Simulation summary

C14H20Cl2N4O4 (P-1) was studied in r2SCAN+rVV10, where its per-atom electron population of the occupied C(2p) states equals 2.7, its centroid of the occupied C 2p PDOS (E_VBM = 0) equals -5.23 eV, its per-atom electron population of the occupied H(1s) states equals 0.6, its centroid of the occupied H 1s PDOS (E_VBM = 0) equals -5.57 eV, its per-atom electron population of the occupied O(2p) states equals 4.6 and its centroid of the occupied O 2p PDOS (E_VBM = 0) equals -3.95 eV.
La6Ru2Zn (C2/m) was studied in r2SCAN, where its per-atom electron population of the occupied Zn(3d) states equals 9.9 and its centre of gravity of the occupied Zn 3d states with respect to the Fermi energy equals -7.07 eV.
Within r2SCAN, Eu₂RuRh₄B₄ (Fmmm, orthorhombic) is found to have a per-atom electron population of the occupied Rh(4d) states of 8.1, a centre of gravity of the occupied Rh 4d states with respect to the Fermi energy of -3.17 eV, a per-atom electron population of the occupied B(2p) states of 2.3 and a centre of gravity of the occupied B 2p states with respect to the Fermi energy of -3.74 eV.
Ca5Au6In (Immm) was studied in r2SCAN, where its per-atom electron population of the occupied Au(5d) states equals 9.8, its centre of gravity of the occupied Au 5d states with respect to the Fermi energy equals -4.69 eV, its per-atom electron population of the occupied In(5s) states equals 1.6, its centre of gravity of the occupied In 5s states with respect to the Fermi energy equals -5.10 eV, its per-atom electron population of the occupied In(5p) states equals 2.7 and its centre of gravity of the occupied In 5p states with respect to the Fermi energy equals -2.70 eV.
Cs2In4O7 (P-31m) was studied in r2SCAN, where its per-atom electron population of the occupied O(2p) states equals 5.0 and its centroid of the occupied O 2p PDOS (E_VBM = 0) equals -1.36 eV.
Within r2SCAN, Pd₂SnP (Pnma, orthorhombic) is found to have a per-atom electron population of the occupied P(3p) states of 3.5 and a centre of gravity of the occupied P 3p states with respect to the Fermi energy of -4.37 eV.
Within r2SCAN, Ti₆NbGa₅ (Immm, orthorhombic) is found to have a per-atom electron population of the occupied Ga(4p) states of 2.4 and a centre of gravity of the occupied Ga 4p states with respect to the Fermi energy of -2.99 eV.
Nd₃TaO₇ (Cmcm, orthorhombic) was studied in r2SCAN, where its per-atom electron population of the occupied Nd(5d) states equals 1.2, its centroid of the occupied Nd 5d PDOS (E_VBM = 0) equals -2.39 eV, its per-atom electron population of the occupied Ta(5d) states equals 2.3, its centroid of the occupied Ta 5d PDOS (E_VBM = 0) equals -3.74 eV, its per-atom electron population of the occupied O(2p) states equals 4.9 and its centroid of the occupied O 2p PDOS (E_VBM = 0) equals -1.97 eV.